HSE06 hybrid DFT gives K2Cd2IrO6 (C2/m) a calculated band gap of 1.60 eV.

HSE06 hybrid DFT predicts that CeO₂PbPu (I4mm) has a calculated band gap of 0.00 eV.

HSE06 hybrid DFT predicts that Rb3Np3ZrSe8 (R-3m) has a calculated band gap of 1.32 eV.

r2SCAN+rVV10 gives C13H11BrN2O3S (P21) a calculated band gap of 2.29 eV.

HSE06 hybrid DFT gives BaGaH₄I (C2/m) a calculated band gap of 4.01 eV.

HSE06 hybrid DFT gives Ge₃Mg₅Sr (Cmcm) a calculated band gap of 0.00 eV.

r2SCAN meta-GGA gives H₉K₂Mn (P6̄2m) a calculated band gap of 4.35 eV.

HSE06 hybrid DFT predicts that MnGa2Br6Cl2 (C2/m) has a calculated band gap of 4.11 eV.

HSE06 hybrid DFT gives C₁₂H₁₀N₄O₂ (C2/c) a calculated band gap of 4.65 eV.

r2SCAN meta-GGA gives Al₃Ga₃La₂ (Pm) a calculated band gap of 0.00 eV.

HSE06 hybrid DFT predicts that CaFe2O2(PO4)2 (Fddd) has a calculated band gap of 0.00 eV.

r2SCAN+rVV10 gives BaSrSb (F-43m) a calculated band gap of 0.00 eV.

r2SCAN meta-GGA gives Sc2TaPt9 (P4/mmm) a calculated band gap of 0.00 eV.

HSE06 hybrid DFT predicts that C₁₃H₈Cl₄N₂ (P1̄) has a calculated band gap of 3.83 eV.

HSE06 hybrid DFT gives Ag₅S₆Sr₂Y (C2/m) a calculated band gap of 2.29 eV.

HSE06 hybrid DFT gives CsBa2Zn2F9 (R3m) a calculated band gap of 7.43 eV.